model 2 of an O vacancy with added 2 F near the a-SiO2/a-InGaZnO4 interface, z = 0.5 Å into amorphous InGaZnO4, with z = 0 at interface 2 / r²SCAN (remark: one site in one model; the defect moves or rebonds away from this site; a lower structure may be missing; not checked against measurements) / Eb relative to 2 free F atoms (positive if bound), EF at the VBM of a-InGaZnO4: 6.10 eV / passivation energy gain relative to 2 free F atoms (positive = bound), for a midgap Fermi level in a-InGaZnO4: 7.61 eV / total binding energy with respect to 2 isolated F atoms (positive = stable), Fermi level at the a-InGaZnO4 conduction band edge: 9.12 eV
Ag (silver) in Fm-3m, pair of substitutional Ga and In atoms on the Ag sublattice, cell with 108 lattice sites, actual separation 4.14 Å, nominal site separation 4.11 Å, 4 mutual host neighbours / r²SCAN / minimum In-Ag distance: 2.92 Å / distance of the indium atom from its nominal lattice position: 0.01 Å
zircon-type hafnium silicate, substitutional Al impurity at the Si site, charge +1, spin 1, about C2 symmetry, nucleus: O with 1 Si at 1.63 Å and 2 Hf at 2.11 to 2.32 Å, 2.79 Å from the atom with the most spin, mean of 2 alike / r2SCAN on HSE06 geometries (remark: a lower, rearranged state exists; in a test radical the isotropic part was over 25% off the all-electron value) / isotropic hyperfine interaction with the oxygen-17 nucleus: -3.23 MHz / ¹⁷O anisotropic hfi parameter (A∥ − a)/2: -3.65 MHz
amorphous SiO2 with 4.1 OH per nm², reaction O-H* + HfCp(OMe)3 → O-Hf(C5H5)(OMe)2* + MeOH (HfCp(OMe)3 = (cyclopentadienyl)trimethoxohafnium), 1.45 nm² cell, gas at 10 Pa / transition-state theory on HSE06-D3(BJ)//r2SCAN+rVV10 (remark: not checked against measurements; one patch of a glass that a learned potential made; the slab has a lower form) / Arrhenius activation energy for desorption of the gaseous product at 250 °C: 0.41 eV / base-10 logarithm of the product desorption rate constant in s⁻¹ at 250 °C: 13.0
hexafluorobutadiene adsorbed on Si(100)-(2×1), with one OH and one H on each dimer, and every OH on the same side of the row, non-dissociative adsorption, θ = 0.85 nm⁻² / HSE06-D3//r2SCAN+rVV10 (remark: not checked against measurements; at best metastable, as a reacted form is lower in r2SCAN+rVV10) / adsorption energy E_ads (negative = exothermic): -0.34 eV
ZnInGaO4 in R3m, Fe on In's site, ordered model, charge +2, 3 unpaired electrons, no free-carrier scattering, 1e20 defects/cm³, averaged over directions / PBEsol (partly with r2SCAN force constants) + T-matrix and Boltzmann transport (remark: the same calculation in r2SCAN missed its lab check on dopants that give free carriers; the defect's scattering is probably a little low; leaves out scattering by the defect's spin or reorientation; the change in the bonds probably reaches beyond the atoms calculated; the real, disordered material conducts heat much less well) / κ_lat at room temperature with the defect modeled as a pure force-constant perturbation: 18.7 W/(m K)
rearranged form of amorphous Si3N4 with NH2 and NH, after replacing 3.4 NH2 per nm² by F, reaction NH2(surface) + 1/2 F2(g) → F(surface) + 1/2 N2(g) + H2(g), 1.16 nm² cell / RPBE//r2SCAN+rVV10 (remark: not checked against measurements; its edge-sharing tetrahedra may be unusually reactive; one patch of a glass that a learned potential made) / avg. reaction energy, zero to current coverage: -2.86 eV
an extra In atom in amorphous Ta2O5, mean over cells' lowest sites / HSE06 on r2SCAN geometries (remark: not checked against measurements; a learned potential made the glass) / (3+/+) level relative to the valence band maximum: 3.13 eV
Ru growth on Ru(0001) by thermal ALD with an EBBDRu/O2/CH3OH pulse sequence, doses: 10 Pa for 2 s then 100 Pa for 10 s then 100 Pa for 10 s, with 5 s purges, PhEt: ethylbenzene / a mean-field microkinetic model on rev-vdW-DF2 (worse than guessing on published processes) (remark: this model missed its lab check; the precursor already loosens a ligand as it lands; the model has no sink for the precursor's carbon, so any that stays limits growth; self-limited growth; may be a numerical spike) / net Ru loading per cycle at T = 300 °C: 1.9 atoms/nm²
C54-TiSi2(111) slab with one F atom substituted at the Ti site 4.7 Å below its Si-terminated surface, shortest axis a, longest axis c, fluorine relaxes out of the lattice site / rev-vdW-DF2 (remark: this method missed its lab check on pure metals; the clean surface is partly reconstructed) / formation energy of substitutional F on the Ti site relative to HF(g) − 1/2 H2(g) and Ti(s): 4.31 eV
the reaction CH3C(O)2CHC(CH3)O* → acac* + O* on Ir(211), acac: acetylacetonate / harmonic transition-state theory on RPBE//rev-vdW-DF2 / decadic logarithm of the forward rate coefficient in s⁻¹ at 200 °C: 10.1 / decadic logarithm of the forward rate coefficient in s⁻¹ at 300 °C: 10.7 / decadic logarithm of the forward rate coefficient in s⁻¹ at 400 °C: 11.2 / base-10 logarithm of the per-site reverse rate constant in s⁻¹ at 300 °C and unit coverages: -3.0
amorphous gallium zinc oxide with an atomic Ga:Zn ratio of 2:1, Zn atom (neighbours O at 1.90, 1.97, 1.98 and 2.01 Å; nearest metal Ga at 3.07 Å; 4.41 Å from the defect) at an O vacancy (charge +1; the missing O was bonded to 2 Ga and 1 Zn; nearest metals Ga at 1.6 Å, Zn at 2.0 Å, Ga at 2.5 Å, Zn at 2.9 Å and Ga at 3.1 Å) / LAK on r2SCAN geometries (remark: a learned potential made the glass; this form is never the stable one in HSE06) / s-orbital spin population in the atom's PAW sphere: 0.003 electrons / on-site p spin magnetisation within the PAW radius: 0.002 electrons / d spin density integrated over the atom's PAW sphere: 0.001 electrons